Relaxed structures from a DFT study of these cases:
- N on O's site with added H near the interface of amorphous HfO2 on amorphous InGa3Zn2O8
- N on O's site near the interface of amorphous HfO2 on amorphous InGa3Zn2O8

They can include metastable forms and reference structures, such as a clean host or a free molecule. Learned potentials proposed many of the starting structures, and made any amorphous part.

A periodic cell (Ga30HHf40In10NO159Zn20), relaxed in HSE06:
261
Lattice="11 0 0 0 11 0 0 0 25.96" pbc="T T T"
O 6.313 8.393 0.002
Ga 0.865 4.856 0.174
O 0.617 1.318 0.365
Ga 1.813 9.335 0.558
O 4.506 5.758 0.713
O 4.305 10.98 0.652
O 0.597 7.983 0.776
O 10.264 5.832 0.936
O 3.463 8.465 0.905
Zn 4.756 1.887 0.99
In 9.725 2.436 1.084
O 7.695 9.972 1.319
Zn 7.271 0.853 1.713
O 1.823 5.49 1.667
O 7.174 5.851 1.709
Zn 7.08 7.963 1.788
In 9.76 9.832 1.845
O 0.993 10.338 1.923
Ga 1.371 1.272 2.126
O 6.229 2.588 2.133
Ga 4.499 9.768 2.093
O 3.127 2.005 2.16
Zn 5.742 4.549 2.155
Ga 0.5 6.753 2.259
O 9.045 7.795 2.32
O 0.564 3.004 2.376
In 3.458 6.762 2.433
O 9.329 0.872 2.479
O 8.888 3.716 2.538
Ga 8.888 5.598 2.527
Zn 2.596 3.824 2.663
O 5.218 8.069 2.855
O 5.744 0.04 3.001
O 1.697 7.843 3.134
O 4.203 4.896 3.332
O 3.302 10.159 3.437
O 10.579 5.772 3.537
Zn 7.589 2.814 3.641
Zn 4.008 0.991 3.692
Ga 1.479 9.648 3.718
Ga 0.136 4.043 3.874
O 10.27 9.647 3.982
O 1.147 0.739 4.063
O 8.164 6.069 4.266
In 10.066 0.783 4.523
O 1.873 4.247 4.525
In 9.035 7.958 4.479
Ga 6.723 10.651 4.484
Ga 5.445 7.87 4.705
O 7.091 8.887 4.657
O 3.469 6.888 4.835
O 7.993 0.98 4.932
O 10.209 2.947 5.019
O 6.522 3.638 4.96
Ga 3.42 5.049 5.105
O 3.66 1.937 5.265
Ga 7.208 5.196 5.532
O 1.589 9.289 5.565
O 5.921 6.468 5.747
O 5.877 0.201 6.011
In 1.879 1.246 6.016
Zn 5.055 2.924 6.091
Ga 2.75 8.017 6.075
O 4.545 8.685 6.286
O 9.699 7.9 6.439
O 10.804 0.303 6.566
Zn 0 9.3 6.681
Ga 7.451 1.104 6.794
Ga 10.381 3.393 6.797
O 4.029 4.547 6.766
Ga 4.719 10.348 7.108
O 8.02 5.105 7.195
O 10.585 5.166 7.161
O 1.004 2.648 7.291
Zn 5.654 7.258 7.441
O 3.012 10.996 7.374
O 9.054 2.246 7.508
O 6.288 2.358 7.471
Ga 9.148 6.552 7.563
O 2.036 7.425 7.66
O 8.293 10.702 7.785
Ga 9.886 0.617 8.211
Zn 0.955 5.863 8.184
O 7.43 7.543 8.274
O 5.741 10.134 8.594
In 7.716 3.604 8.723
Ga 4.216 4.72 8.665
O 0.367 9.778 8.664
Ga 7.463 9.331 8.82
O 4.531 6.713 8.908
Ga 2.155 10.364 8.882
Zn 1.72 2.694 8.991
Zn 5.386 1.727 9.1
O 3.715 2.957 9.099
O 10.177 6.864 9.187
O 5.988 4.667 9.33
Ga 2.825 7.412 9.4
O 2.359 5.493 9.546
O 3.37 9.191 9.596
O 1.878 0.814 9.919
O 7.144 1.975 9.854
O 9.411 3.909 9.988
Ga 10.711 8.636 10.006
O 9.881 0.938 10.057
In 6.36 6.552 10.203
O 8.925 9.193 10.16
O 4.714 0.706 10.542
Ga 9.652 5.64 10.518
O 6.46 8.772 10.519
Ga 4.881 9.894 10.529
O 1.314 7.804 10.593
O 1.288 3.169 10.803
Ga 8.265 1.248 10.976
Zn 0.474 0.423 11.13
In 3.303 2.064 11.12
Ga 1.925 4.916 11.354
N 8.027 5.925 11.398
O 3.557 4.061 11.742
O 0.046 5.306 11.683
Ga 7.869 9.221 11.688
O 0.072 9.605 11.835
O 5.147 6.587 11.917
In 10.471 3.108 11.975
H 8.06 6.668 12.102
O 7.593 10.969 12.177
O 4.617 9.466 12.314
O 8.461 2.329 12.461
Zn 7.823 4.277 12.516
Ga 1.148 8.078 12.47
Ga 4.83 4.971 12.607
O 2.092 6.355 12.799
O 2.983 1.092 12.899
O 0.156 1.28 12.881
Zn 5.7 8.068 13.093
O 7.696 8.16 13.12
O 6.127 3.877 13.283
O 10.625 7.457 13.412
Zn 10.395 10.482 13.435
O 1.138 3.719 13.459
Zn 3.479 10.292 13.524
O 9.482 4.385 13.712
Hf 0.196 5.543 13.84
O 2.169 8.687 13.981
Hf 7.394 0.984 14.086
Hf 1.804 2.022 14.169
O 4.218 5.277 14.375
Zn 9.053 7.724 14.492
Hf 3.158 6.953 14.646
O 8.843 10.786 14.631
O 4.963 7.918 14.886
O 5.71 1.896 14.985
O 0.264 10.482 15.145
O 6.192 10.511 15.221
O 8.563 2.206 15.307
Hf 5.295 3.842 15.268
O 1.606 5.776 15.306
O 3.046 10.876 15.366
O 3.159 2.89 15.493
O 10.029 5.941 15.616
O 7.051 4.95 15.721
Hf 8.929 4.198 15.785
O 0.694 1.874 15.853
Hf 9.956 0.824 16.084
O 8.064 7.997 16.072
Hf 1.586 9.441 16.145
Hf 4.733 0.571 16.295
Hf 6.189 8.745 16.348
O 2.732 7.698 16.556
O 10.99 8.087 16.792
O 10.95 4.021 16.953
Hf 0.612 6.153 17.03
Hf 1.887 2.97 17.188
O 5.279 3.992 17.267
O 4.734 9.754 17.421
O 9.924 10.391 17.532
O 5.504 7.186 17.583
O 6.042 1.148 17.735
O 8.435 4.274 17.731
Hf 9.09 8.485 17.799
O 3.519 1.766 17.862
O 9.587 1.838 17.865
Hf 6.774 5.531 17.887
O 2.113 10.12 17.884
O 2.136 4.84 17.976
O 7.332 9.562 18.031
Hf 3.68 8.056 18.403
O 1.076 1.775 18.653
O 8.21 6.803 18.671
Hf 5.279 2.756 18.901
Hf 10.097 3.631 18.864
O 10.757 5.739 18.88
O 1.704 7.54 19.031
Hf 10.188 0.457 19.237
Hf 2.705 0.47 19.343
Hf 6.579 10.996 19.366
O 6.162 4.649 19.573
O 3.861 6.375 19.62
O 10.116 8.384 19.577
O 6.982 2.061 19.873
Hf 1.801 5.633 19.899
O 4.676 0.924 20.019
O 3.508 9.415 19.992
O 8.893 4.485 20.246
O 0.842 10.716 20.173
O 8.489 10.799 20.153
O 0.76 3.915 20.308
Hf 9.454 6.457 20.435
O 9.923 2.077 20.456
O 4.16 3.422 20.465
Hf 0.901 8.727 20.544
O 6.241 9.8 21.022
O 2.378 1.578 21.148
Hf 4.729 5.312 21.213
Hf 7.598 3.327 21.308
O 0.402 6.752 21.275
O 8.092 7.678 21.333
Hf 0.592 2.33 21.533
O 2.669 5.605 21.732
Hf 4.424 9.055 21.852
Hf 8.197 9.613 21.854
O 5.317 7.193 21.987
O 10.334 9.459 21.968
Hf 4.201 2.01 22.052
O 6.61 4.917 22.061
O 2.322 8.43 22.074
O 9.117 5.675 22.44
O 6.212 2.166 22.52
O 4.226 10.96 22.529
O 4.217 3.981 22.924
O 8.675 2.842 22.951
Hf 7.26 6.679 22.953
O 0.464 3.486 23.139
Hf 1.657 6.771 23.072
O 0.458 0.944 23.232
O 7.277 8.699 23.517
O 8.741 10.746 23.522
Hf 10.732 10.159 23.786
Hf 9.64 4.396 23.897
O 3.168 1.701 24.036
O 0.361 8.198 23.965
O 4.294 8.918 24.003
Hf 7.094 2.208 24.412
O 3.123 6.373 24.392
O 0.326 5.789 24.498
O 5.81 5.98 24.472
Hf 3.931 10.845 24.561
O 6.084 0.303 24.669
Hf 1.265 2.194 24.672
O 8.524 6.501 24.709
Hf 4.144 4.501 24.812
O 1.919 10.271 24.955
O 8.04 3.903 25.103
Hf 7.527 9.979 25.162
O 5.415 3.008 25.405
Hf 10.211 7.354 25.394
Hf 4.657 7.465 25.363
O 10.678 3.495 25.534
O 2.333 3.828 25.472
O 9.643 9.402 25.538
Zn 7.208 5.474 25.812
O 8.208 1.262 25.875

A periodic cell (Ga30HHf40In10NO159Zn20), relaxed in HSE06:
261
Lattice="11 0 0 0 11 0 0 0 25.96" pbc="T T T"
O 6.255 8.402 0.012
Ga 0.858 4.851 0.161
O 0.638 1.344 0.397
Ga 1.793 9.367 0.559
O 4.501 5.751 0.73
O 4.282 10.988 0.662
O 0.468 8.107 0.849
O 10.267 5.848 0.93
O 3.425 8.461 0.905
Zn 4.762 1.889 0.991
In 9.756 2.436 1.107
O 7.713 9.964 1.291
O 1.816 5.512 1.648
Zn 7.294 0.848 1.691
O 7.175 5.848 1.701
Zn 7.065 7.965 1.775
In 9.78 9.797 1.826
O 1.042 10.374 1.955
Ga 1.404 1.288 2.147
O 6.217 2.618 2.137
Zn 5.696 4.576 2.071
Ga 4.489 9.772 2.089
O 3.152 2.026 2.19
Ga 0.503 6.771 2.253
O 8.999 7.777 2.348
O 0.59 3.021 2.402
In 3.458 6.761 2.443
O 9.347 0.851 2.472
O 8.905 3.728 2.547
Ga 8.887 5.616 2.529
Zn 2.607 3.844 2.694
O 5.207 8.074 2.857
O 5.77 0.047 2.972
O 1.718 7.843 3.134
O 4.217 4.907 3.363
O 10.589 5.792 3.537
O 3.339 10.162 3.478
Zn 7.548 2.879 3.609
Zn 4.046 1.005 3.708
Ga 1.508 9.646 3.729
Ga 0.149 4.067 3.889
O 10.285 9.629 3.972
O 1.165 0.745 4.088
O 8.186 6.04 4.297
In 10.08 0.778 4.503
In 9.033 7.953 4.491
Ga 6.738 10.64 4.456
O 1.885 4.28 4.561
Ga 5.428 7.867 4.708
O 7.079 8.876 4.676
O 8.02 0.943 4.942
O 3.471 6.894 4.879
O 10.241 2.953 5.033
O 6.601 3.563 5.088
Ga 3.452 5.049 5.154
O 3.679 1.954 5.282
Ga 7.215 5.187 5.554
O 1.597 9.28 5.58
O 5.899 6.435 5.718
O 5.855 0.227 5.959
In 1.899 1.241 6.02
Ga 2.754 8.015 6.125
Zn 5.066 2.9 6.166
O 4.564 8.683 6.334
O 9.715 7.891 6.447
O 10.795 0.312 6.561
Zn 0.003 9.308 6.686
Ga 7.431 1.081 6.758
Ga 10.441 3.388 6.8
O 4.07 4.526 6.827
Ga 4.728 10.371 7.098
O 1.045 2.63 7.315
O 10.542 5.135 7.28
O 7.945 5.175 7.272
Zn 5.654 7.23 7.415
O 3.013 10.987 7.377
O 6.318 2.309 7.567
O 9.086 2.316 7.572
Ga 9.121 6.599 7.609
O 2.051 7.411 7.708
O 8.293 10.751 7.785
Ga 9.898 0.637 8.194
O 7.395 7.638 8.241
Zn 0.934 5.878 8.261
O 5.765 10.398 8.592
In 7.689 3.59 8.676
O 0.406 9.781 8.659
Ga 4.215 4.655 8.762
O 4.548 6.647 8.893
Ga 7.434 9.412 8.859
Ga 2.193 10.321 8.893
Zn 1.778 2.639 9.017
O 3.768 2.867 9.148
Zn 5.464 1.528 9.178
O 10.187 6.878 9.201
Ga 2.849 7.378 9.45
O 6.011 4.617 9.55
O 2.372 5.454 9.593
O 3.45 9.166 9.583
O 1.95 0.761 9.962
O 9.903 0.972 10.026
Ga 10.716 8.676 10.013
O 7.176 2.035 10.091
O 8.943 9.298 10.116
In 6.321 6.637 10.183
O 8.911 4.104 10.426
O 6.418 8.857 10.48
O 1.329 7.814 10.603
Ga 9.583 5.832 10.656
Ga 4.854 9.889 10.673
O 4.819 0.707 10.775
O 1.153 3.124 10.768
Ga 8.315 0.926 11.014
Zn 0.486 0.436 11.129
In 3.301 1.996 11.204
N 8.139 6.796 11.291
Ga 1.855 4.796 11.398
Zn 7.239 3.453 11.55
O 3.545 4.017 11.702
O 0.003 5.306 11.685
Ga 7.95 8.794 11.691
O 5.078 6.687 11.873
O 0.093 9.594 11.855
In 10.289 3.14 12.034
H 7.886 6.401 12.194
O 7.727 10.671 12.215
O 4.51 9.384 12.388
O 8.358 2.092 12.503
Ga 4.731 5.068 12.53
Ga 1.136 8.033 12.495
O 10.988 1.288 12.811
O 2.113 6.321 12.83
O 2.811 0.949 12.923
O 6.26 4.161 12.966
Zn 5.675 8.082 13.197
O 1.277 3.708 13.348
O 10.601 7.404 13.423
O 7.58 8.26 13.414
Zn 10.39 10.421 13.465
Zn 3.442 10.226 13.631
O 9.703 4.21 13.802
Hf 0.264 5.514 13.87
Hf 7.428 0.796 14.092
Hf 1.562 1.929 14.109
O 2.107 8.617 14.062
O 4.313 5.243 14.377
Zn 8.956 7.511 14.563
O 5.739 2.029 14.699
Hf 3.181 6.922 14.712
O 8.939 10.675 14.738
Hf 5.756 4.019 15.041
O 4.914 7.944 14.979
O 0.547 10.805 15.059
O 8.48 2.128 15.336
O 6.131 10.619 15.274
O 1.669 5.672 15.37
O 3.027 2.43 15.501
O 3.306 10.581 15.532
O 7.345 5.052 15.596
O 10.094 5.938 15.619
O 0.394 2.205 15.759
Hf 9.151 4.082 15.811
Hf 9.95 0.847 16.112
Hf 4.61 0.988 16.107
O 7.964 7.88 16.178
Hf 1.578 9.457 16.156
Hf 6.171 8.854 16.431
O 2.702 7.673 16.603
O 10.995 8.107 16.709
O 5.422 3.94 17.024
O 10.965 4.115 17.069
Hf 0.685 6.199 17.081
Hf 1.831 2.987 17.152
O 10.119 10.38 17.503
O 5.947 1.2 17.611
O 5.49 7.176 17.551
O 8.454 4.273 17.72
Hf 6.859 5.616 17.806
Hf 9.139 8.493 17.757
O 9.529 1.831 17.886
O 3.502 1.876 17.887
O 4.95 9.695 17.925
O 7.494 9.694 17.901
O 2.165 10.083 17.895
O 2.181 4.825 18.012
Hf 3.688 8.072 18.436
O 1.057 1.766 18.551
O 8.243 6.84 18.694
Hf 5.28 2.832 18.798
Hf 10.062 3.645 18.909
O 10.759 5.761 18.917
O 1.662 7.51 18.993
Hf 6.407 10.93 19.213
Hf 10.077 0.416 19.253
Hf 2.678 0.494 19.312
O 6.089 4.749 19.421
O 10.138 8.428 19.554
O 3.836 6.439 19.665
O 6.913 2.088 19.8
Hf 1.78 5.619 19.919
O 4.628 0.927 19.983
O 3.268 9.409 20.092
O 8.364 10.8 20.112
O 0.782 10.779 20.172
O 0.738 3.89 20.322
O 8.868 4.518 20.282
O 4.199 3.436 20.434
O 9.884 2.072 20.453
Hf 9.462 6.499 20.451
Hf 0.969 8.767 20.514
O 6.141 9.747 20.924
O 2.371 1.594 21.128
Hf 4.733 5.322 21.177
Hf 7.585 3.27 21.279
O 0.41 6.788 21.274
O 8.061 7.687 21.328
Hf 0.571 2.279 21.527
O 2.658 5.594 21.744
Hf 8.099 9.63 21.801
Hf 4.375 9.05 21.865
O 10.269 9.471 21.932
Hf 4.213 2.004 21.996
O 6.627 4.915 21.98
O 5.284 7.182 22.006
O 2.283 8.438 22.142
O 6.222 2.152 22.51
O 9.123 5.724 22.499
O 4.241 10.964 22.529
O 8.694 2.802 22.912
O 4.232 3.966 22.897
Hf 7.222 6.688 22.949
O 0.483 3.457 23.125
Hf 1.63 6.769 23.07
O 0.427 0.931 23.236
O 7.144 8.729 23.46
O 8.664 10.746 23.486
Hf 10.658 10.148 23.737
Hf 9.672 4.345 23.835
O 3.167 1.708 24.021
O 0.343 8.21 23.975
O 4.256 8.924 24.014
Hf 7.098 2.222 24.409
O 3.091 6.355 24.407
O 0.296 5.789 24.495
O 5.775 5.972 24.464
Hf 3.928 10.86 24.561
O 6.084 0.322 24.706
Hf 1.273 2.167 24.673
O 8.428 6.697 24.748
Hf 4.134 4.486 24.774
O 8.017 3.98 24.992
O 1.923 10.311 24.969
Hf 7.49 9.936 25.128
O 5.416 3.017 25.407
Hf 10.183 7.359 25.385
Hf 4.614 7.459 25.357
O 10.665 3.493 25.523
O 2.322 3.821 25.46
O 9.598 9.422 25.489
Zn 7.217 5.519 25.793
O 8.219 1.35 25.895
